Computed values

1. reaction Al(CH3CH(CH2)CH3)2(CH3O)* → Al(CH3CH(CH2)CH3)2* + CH3O* on Al-terminated Al3Ta(110): r2SCAN+rVV10//rev-vdW-DF2 (remark: the same calculation in rev-vdW-DF2 missed its lab check; a bond is so stretched that an adsorbate may be little more than its pieces) activation barrier from the adsorbed reactant 0.89 eV
2. Si(111)–OH (one Si–OH bond on each surface Si), surface O atom (bonded to Si, and to Mo of the adsorbate; 0.1 Å below the adsorbate-free surface's top heavy atom) beside the adsorbed product of the step O-H* + MoO2Cl2 → O-MoO2Cl* + HCl, surface coverage 0.87 nm⁻²: r2SCAN+rVV10 (remark: an idealized termination; the product may have lower forms) bond length O-Si 1.70 Å, bond length O-Mo (to the adsorbate) 1.82 Å
3. W in Im-3m, (6 5 -1) surface, unreconstructed, vicinal to (110): RPBE on rescaled PBEsol geometries (remark: not checked against measurements) surface energy 3.3 J/m²
4. amorphous In-Zn-O with In:Zn = 1:3, O atom (bonded to 4 Zn at 1.98 to 2.02 Å), pristine, quenched model 1: HSE06 on r2SCAN geometries (remark: such values missed their lab check; a learned potential made the glass) quadrupole coupling C_Q of ¹⁷O -2.38 MHz
5. adsorbed BH2Cl on Rh(111): rev-vdW-DF2 (remark: some starts fell apart, so it may be short-lived) shortest bond from adsorbate B to surface Rh 2.11 Å, shortest bond from adsorbate H to surface Rh 1.70 Å, shortest bond from adsorbate Cl to surface Rh 2.63 Å, B-H bond length within the adsorbate 1.40 Å, B-Cl bond length within the adsorbate 1.83 Å
6. an adatom of Ni on free-standing monolayer 2H-MoS2: rev-vdW-DF2 most stable charge with Fermi level in mid gap 0.00 e
7. p(2×1)-O/Mo(110) (0.5 ML, threefold hollow), C atom (bonded to 3 H and N; one of 2 alike) of intact adsorbed 1,3-dimethylimidazol-2-ylidene, surface coverage 0.89 nm⁻²: PBEsol ΔSCF on r2SCAN+rVV10 geometries (remark: not checked against measurements) core-level C 1s binding-energy shift (relative to C bonded to 3 H and N in gaseous IMe, after adding the adsorbate-free surface's work function) -0.51 eV
8. Pt2Al3 in P-3m1, trigonal, chlorine at an interstitial site (Cl_i): PBEsol + defect scattering theory (remark: not checked against measurements; a host atom left its site as it relaxed; spin-orbit coupling would change it) residual resistivity in the dilute limit (averaged over directions) 41.9 μΩ cm per at.%
9. a 3-atom Ru cluster on hydroxylated α-Al2O3(0001), with 15.3 bridging OH per nm², lowest heaped or upright form: r2SCAN+rVV10 shortest Ru-Ru distance within the cluster 2.30 Å, shortest distance to a surface O atom 2.23 Å, net Bader charge on the cluster -0.04 e, net Hirshfeld spin moment on the cluster 7.7 μB, adhesion energy against the free cluster frozen in this shape (positive if bound) 1.93 eV
10. one Hf atom on a free-standing octahedral (1T) PtS2 monolayer missing one S atom from the upper face and a nearest S atom from the lower face, at its adsorption site: r2SCAN+rVV10 (remark: this method missed its lab check) distance from the sheet's mid-plane 1.14 Å
11. WZ Ga0.67Sc0.33N(0001) between N-terminated MoN(0001) plates with no voltage across them, 8 cation planes thick, ordered alloy with zigzag chains of the rarer cation, NiAs-type MoN strained to fit the film, abrupt single-domain model, planes counted from the interface that the polarization points away from: r2SCAN+rVV10 (remark: not checked against measurements; an electrode reconstructed) mean cation Bader charge in cation plane 1 1.72 e, mean cation Bader charge in cation plane 2 1.71 e, mean cation Bader charge in cation plane 3 1.70 e, mean cation Bader charge in cation plane 4 1.70 e, mean cation Bader charge in cation plane 5 1.69 e, mean cation Bader charge in cation plane 6 1.70 e
12. aqueous cleavage of the As-O bond of As(OH)2-OAs(OH)2 (a cluster model of the native oxide of a III-V compound of As) by HCl, extra explicit H2O: 3, etchant: 1 mol/L, preassociated, pathway: direct, no adduct: ωB97M-V/SMD//B3LYP-D4 (remark: this method missed its lab check; the change with temperature is unreliable) Gibbs energy barrier at 80 °C (largest rise from the reactants or any minimum reached first) 60.9 kJ/mol, log10 of the Eyring rate per bond in s⁻¹ (80 °C, 1 mol/L of preassociated etchant) 3.9
13. N dangling bond (backed by two Si and one Ga) near the interface of Si3N4 on the polar faces of GaN, 1.1 Å into the amorphous Si3N4 from interface 1, the Ga face, (0001), of GaN against Si3N4, total charge 0, reaction: N• + H2 → N-H + H: LC-ωPBE (remark: one path at one site in one model; the released atom ends up bonded, not free; an end point may not be fully relaxed; the path dips below its end; the products have a lower arrangement; not checked against measurements) energy of the final state relative to the neutral dangling bond alone and H2 in the gas 0.73 eV
14. GaN (gallium nitride), fluorine–vacancy defect pair (F_N–V_Ga), charge +1, spin 1, about Cs symmetry, nucleus: N with 3 Ga at 1.87 to 1.88 Å, 3.41 Å from the atom with the most spin: DD-PBE0 on HSE06 geometries (remark: the ground state is unsure) isotropic ¹⁴N hyperfine coupling a 10.9 MHz, axial ¹⁴N hyperfine coupling b (A∥ = a + 2b) 4.17 MHz, quadrupole coupling eQVzz/h of ¹⁴N -0.71 MHz, net spin on the atom (in its Voronoi cell) 0.175 electrons
15. clean (111) surface of copper, reaction HfCp(NMe2)3 → Hf(C5H5)(NMe2)2* + NMe2* (HfCp(NMe2)3 = (cyclopentadienyl)tris(dimethylamido)hafnium) at a full inhibitor layer of trichloro(propyl)silane (bound by Si(nPr)Cl3 → SiC3H7Cl2* + Cl*; 2.0 per nm²), simulation cell cross-section 1.48 nm²: rev-vdW-DF2//r2SCAN+rVV10 (remark: not checked against measurements; an unconfirmed saddle; the inhibitors move aside, over an unknown barrier) transition-state energy (relative to the separated reactants) 0.89 eV, activation barrier (from the adsorbed state) 1.64 eV, shift of the transition-state energy by the inhibitor (inhibited less uninhibited surface, each at its best site) 1.09 eV
16. alpha-cristobalite SiO2(101) with 4.9 surface NH2 sites/nm², reaction N-H* + MoCl5 → N-MoCl4* + HCl, 1.63 nm² supercell, gas pressure 10 Pa: transition-state theory on optB88-vdW//r2SCAN+rVV10 (remark: not checked against measurements; the adsorbed by-product has given its proton to another atom; the slab has a lower form; the surface is metastable, as it has a lower form) Arrhenius activation energy of desorption of the gaseous product (250 °C) 0.70 eV, log10 of the rate constant of desorption of the gaseous product in s⁻¹ (250 °C) 9.9
17. gas-phase reaction [GaCl2I]2 → 2 GaCl2I: a collision-limit estimate on r2SCAN-D4//PBE0-D3(BJ) (remark: not checked against measurements) log10 of an upper bound on the high-pressure rate constant in s⁻¹ (200 °C) 9.0, log10 of an upper bound on the high-pressure rate constant in s⁻¹ (300 °C) 10.8, log10 of an upper bound on the high-pressure rate constant in s⁻¹ (400 °C) 12.1
18. cubic lanthanum oxide, lanthanum-site bismuth (Bi_La), Wyckoff 8a site, 6-fold coordinated by O, mean neighbour distance 2.45 Å: r2SCAN distance from the Bi atom to its nearest neighbour, O (charge +2) 2.17 Å, displacement of the Bi atom from the lattice site (charge +2) 0.00 Å, distance from the Bi atom to its nearest neighbour, O (charge 0) 2.39 Å, displacement of the Bi atom from the lattice site (charge 0) 0.01 Å, distance from the Bi atom to its nearest neighbour, O (charge -2) 2.36 Å, displacement of the Bi atom from the lattice site (charge -2) 0.83 Å
19. the 180° domain wall on (100) in polar orthorhombic (Pca21) HfO2, with the tetragonal pattern kept and the polar layers shifted by half a cell, at -1% biaxial strain across the polar axis: r2SCAN (remark: not checked against measurements) change in polarization across the wall (with oxygen staying in its cation tetrahedron) 110.9 μC/cm²
20. insertion reaction SiH(CH3)3 + SiH2 → CH3Si(CH3)2SiH3 in the gas phase: ωB97X-D3(BJ) reaction entropy at 298 K and 1 bar -148.0 J/(mol K), zero-point contribution to the reaction enthalpy 13.4 kJ/mol
21. TaSi2 (tantalum disilicide) in P6222, hexagonal, nickel diffusion via vacancies, substitutional on the Si site, paired with a Si vacancy, chemical potentials limited by the elemental phases or spontaneous vacancy formation, competing compounds neglected: PBEsol on r2SCAN geometries (remark: the same calculation in r2SCAN missed its lab check; diffusion in real samples may be far faster) activation energy of diffusion with equilibrium vacancies (Ta-rich) 2.67 eV, activation energy of diffusion with equilibrium vacancies (Si-rich) 3.55 eV
22. reaction Ni(acac)2* + H* → Ni(acac)* + Hacac* on Al/Ni-terminated NiAl(110), Hacac: acetylacetone (enol), acac: acetylacetonate: optB88-vdW//rev-vdW-DF2 (remark: this method puts whole depositions too far uphill) reaction energy (each species adsorbed separately) 0.30 eV
23. gas-phase dissociation PCl2(OEt)⁻ → PCl2⁻ + OEt: ωB97M-V//ωB97X-D3(BJ) (remark: not checked against measurements; a structure keeps a stray imaginary mode) dissociation energy at 0 K 2.91 eV
24. reaction cyclo[CH2CHCHCHCHCH]* → C6H6* + H* on Si-terminated tetragonal WSi2(112): optB88-vdW//rev-vdW-DF2 (remark: the same calculation in rev-vdW-DF2 missed its lab check) activation barrier from the adsorbed reactant 0.83 eV
25. gas-phase DI channel e⁻ + CF2CFCF2 → 2e⁻ + CF2CFCF⁺ + F, parent molecule: pentafluoroallyl radical: ωB97M-V//ωB97X-D3(BJ) (remark: not checked against measurements) thermochemical threshold energy at 0 K 13.40 eV
26. a-InGaZnO (In:Ga:Zn = 1:1:2), In atom (bonded to 6 O; 2.58 Å from the defect) at interstitial H (charge +1; as a hydroxyl; nearest metals Zn at 2.2 Å, Zn at 2.5 Å, In at 2.6 Å, In at 2.8 Å and In at 2.8 Å): r2SCAN (remark: not checked against measurements; a learned potential made the glass; without the cell's charged background, about 0.2 eV higher per unit of positive charge; with the core hole its sign may differ) initial-state In 1s binding-energy shift (relative to its element's mean in the defect-free film) -0.03 eV, initial-state In 1s binding-energy shift (relative to the same atom without the defect) 0.15 eV
27. gas-phase reaction PhEt → cyclo[C(CHCH3)CHCHCHCHCH] + H, PhEt: ethylbenzene: a collision-limit estimate on ωB97M(2)//PBE0-D3(BJ) with Lindemann falloff (remark: not checked against measurements) log10 of an upper bound on the rate constant in s⁻¹ (300 °C, in 100 Pa of N2) -16.7
28. (2×1) phase of Cl-covered Si(001), reaction GeH4(g) + Cl* → GeH3* + HCl(g) (exchange with a surface group; the two bonds swap partners) at a surface Ge atom next to Ge, periodic surface cell, 2.36 nm²: transition-state theory on rev-vdW-DF2//r2SCAN+rVV10 (remark: not checked against measurements) log10 of the rate of crossing the barrier in s⁻¹ (from the gas at 1 Torr, per free site, 400 °C) -6.7, log10 of the rate of crossing the barrier in s⁻¹ (from the gas at 1 Torr, per free site, 600 °C) -4.4, log10 of the rate of crossing the barrier in s⁻¹ (from the gas at 1 Torr, per free site, 800 °C) -2.9, log10 of the rate of crossing the barrier in s⁻¹ (from the gas at 1 Torr, per free site, 1000 °C) -1.9
29. fluorine–rhenium neutral-atom pair in isolation, zero of energy at infinitely separated atoms, lowest electronic state obtained: scalar-relativistic Hartree-Fock (remark: not checked against measurements; lacks spin-orbit coupling, which matters here) interaction energy (0.8 Å apart) 169.0 eV, interaction energy (0.9 Å apart) 99.46 eV, interaction energy (1 Å apart) 59.74 eV, interaction energy (1.1 Å apart) 36.00 eV, interaction energy (1.2 Å apart) 21.49 eV, interaction energy (1.3 Å apart) 12.54 eV
30. electron-impact ion-pair formation from gas-phase RuF3Cl giving RuF3⁺ and Cl⁻: ωB97M-V//ωB97X-D3(BJ) (remark: not checked against measurements; a ground state's spin is unsure) thermochemical threshold energy at 0 K 9.33 eV
31. polar orthorhombic (Pca21) HfO2 with La on 6.25% of the cation sites and Ta on 6.25% of the cation sites, (001) film at +2% biaxial strain, one quasi-random Hf28La2Ta2O64 cell: LDA (remark: not checked against measurements) calculated band gap (counting any defect levels) 3.7 eV
32. amorphous InGaZnO4 (6.9 OH/nm²), etch step *In + *OH + HI(g) → *In-I + H2O(g) (HI turning OH into H2O, with its I going to In), 1.16 nm^2 surface supercell: RPBE//r2SCAN+rVV10 (remark: not checked against measurements; a better way to the gas may need less; no saddle was found; one patch of a glass that a learned potential made; the barrier from the intact adsorbed state is unknown; the surface is metastable, as it has a lower form) overall barrier (largest rise from any state to a later one, desorption included) 0.14 eV